Formula	Functional	Distance to the nearest W atom (at its lowest site) [Å]	Height above the clean surface's outermost atom (at its lowest site) [Å]	Bader charge (at its lowest site) [e]	Magnitude of its Hirshfeld spin moment (at its lowest site) [μB]
a single Ni adatom on W(110) under 1.5% of biaxial tension	r2SCAN+rVV10	2.39	1.73	-0.40	0.39